{"compound": "β-Si3N4", "space_group": "P63/m, hexagonal", "system": "interstitial Ta atom", "method": "DD-RSH-CAM", "remark": "a lower state may be missing; this method missed its lab check on levels", "300 K emission peak width (FWHM) for capture of a VBM hole by the +1 charge state [eV]": 0.58}
{"compound": "rutile TiO2", "system": "interstitial Ta atom", "method": "DD-RSH-CAM", "remark": "a lower state may be missing; an unsure finite-size correction; the guest may have taken a host atom's site; this method missed its lab check on levels", "300 K emission peak width (FWHM) for capture of a VBM hole by the +4 charge state [eV]": 0.68}
{"compound": "ZnInGaO4", "space_group": "R3m, rhombohedral", "system": "Ce on the Zn site", "method": "DD-RSH-CAM", "remark": "not checked against measurements", "300 K emission peak width (FWHM) for capture of a VBM hole by the +1 charge state [eV]": 0.77}
{"compound": "zinc-blende SiC", "system": "I on the C site", "method": "hybrid DFT (HSE06)", "300 K emission peak width (FWHM) for capture of a VBM hole by the +2 charge state [eV]": 0.25}
{"compound": "InAl7N8", "space_group": "Cm, monoclinic", "system": "Ti on the Al site, chemically ordered alloy, 4b site, 4 N neighbors, mean bond length 1.90 Å", "method": "DD-RSH-CAM", "remark": "this method missed its lab check on levels", "300 K emission peak width (FWHM) for capture of a VBM hole by the 0 charge state [eV]": 0.67}
{"compound": "GaAl7N8", "space_group": "Cm, monoclinic", "system": "Cd on the Al site, ordered alloy, Wyckoff position 2a, coordinated by 4 N at an average distance of 1.90 Å", "method": "DD-RSH-CAM", "remark": "a lower state may be missing; this method missed its lab check on levels", "emission bandwidth at room temperature for electron capture by a center of charge 0 [eV]": 0.57}
{"compound": "α-quartz SiO2", "space_group": "P3221", "system": "interstitial Pt", "method": "DD-RSH-CAM", "remark": "a lower state may be missing; this method missed its lab check on levels", "300 K emission peak width (FWHM) for capture of a VBM hole by the 0 charge state [eV]": 0.91}
{"compound": "alpha-Al2O3", "space_group": "R-3c, rhombohedral", "system": "Re on the Al site", "method": "DD-RSH-CAM", "300 K emission peak width (FWHM) for capture of a VBM hole by the 0 charge state [eV]": 0.79}
{"compound": "Si2ON2", "space_group": "Cmc21", "system": "B on N's site", "method": "DD-RSH-CAM", "300 K emission peak width (FWHM) for capture of a VBM hole by the -1 charge state [eV]": 0.72}
{"compound": "cubic BAs", "system": "O on the As site", "method": "DD-RSH-CAM", "remark": "this method missed its lab check on levels", "300 K emission peak width (FWHM) for capture of a VBM hole by the -1 charge state [eV]": 0.24}
{"compound": "rock-salt MgO", "system": "Ba on the Mg site", "method": "hybrid DFT (HSE06)", "emission bandwidth at room temperature for electron capture by a center of charge +1 [eV]": 0.71}
{"compound": "Dy2O3", "space_group": "Ia-3, cubic", "system": "interstitial N atom", "method": "hybrid DFT (HSE06)", "remark": "a lower state may be missing; this method missed its lab check on levels", "300 K emission peak width (FWHM) for capture of a VBM hole by the -1 charge state [eV]": 0.82}
{"compound": "h-BN", "space_group": "P63/mmc, hexagonal", "system": "Ce on the B site", "method": "DD-RSH-CAM", "remark": "not checked against measurements", "emission bandwidth at room temperature for electron capture by a center of charge +1 [eV]": 0.68}
{"compound": "zinc-blende ZnTe", "system": "As on the Zn site", "method": "DD-RSH-CAM", "300 K emission peak width (FWHM) for capture of a VBM hole by the 0 charge state [eV]": 0.46}
{"compound": "tetragonal PbTiO3", "space_group": "P4mm", "system": "Cu on Pb's site", "method": "hybrid DFT (HSE06)", "remark": "this method missed its lab check on levels", "300 K emission peak width (FWHM) for capture of a VBM hole by the -1 charge state [eV]": 0.74}
{"compound": "ZrO2", "space_group": "Pca21, orthorhombic", "system": "interstitial Co atom", "method": "hybrid DFT (HSE06)", "remark": "a lower state may be missing; this method missed its lab check on levels", "300 K emission peak width (FWHM) for capture of a VBM hole by the +1 charge state [eV]": 0.67}
{"compound": "rhombohedral MoS2", "system": "Si on the S site, site 3a, first coordination shell 3 × Mo, average site–Mo distance 2.40 Å", "method": "DD-RSH-CAM", "remark": "a lower state may be missing", "300 K emission peak width (FWHM) for capture of a VBM hole by the -2 charge state [eV]": 0.22}
{"compound": "In3AlAs4", "space_group": "P-43m, cubic", "system": "B on the As site, alloy with ordered site occupancies", "method": "hybrid DFT (HSE06)", "emission bandwidth at room temperature for electron capture by a center of charge -1 [eV]": 0.27}
{"compound": "HfZrO4", "space_group": "P-1", "system": "W on Zr's site, an ordered alloy", "method": "hybrid DFT (HSE06)", "300 K emission peak width (FWHM) for capture of a VBM hole by the +1 charge state [eV]": 0.65}
{"compound": "wurtzite AlN", "space_group": "P63mc, hexagonal", "system": "Re on the Al site", "method": "DD-RSH-CAM", "emission bandwidth at room temperature for electron capture by a center of charge +2 [eV]": 0.64}
{"compound": "zinc-blende BP", "space_group": "F-43m", "system": "Cu on B's site", "method": "DD-RSH-CAM", "remark": "this method missed its lab check on levels", "emission bandwidth at room temperature for electron capture by a center of charge 0 [eV]": 0.26}
{"compound": "2H-WSe2", "system": "B on the Se site", "method": "hybrid DFT (HSE06)", "emission bandwidth at room temperature for electron capture by a center of charge 0 [eV]": 0.18}
{"compound": "cubic Y2O3", "space_group": "Ia-3", "system": "interstitial Ag", "method": "hybrid DFT (HSE06)", "remark": "a lower state may be missing; the carriers may be the host's own; this method missed its lab check on levels", "emission bandwidth at room temperature for electron capture by a center of charge +2 [eV]": 0.70}
{"compound": "B-Ta2O5", "system": "interstitial Si atom", "method": "DD-RSH-CAM", "remark": "a lower state may be missing; this method missed its lab check on levels", "300 K emission peak width (FWHM) for capture of a VBM hole by the +3 charge state [eV]": 0.76}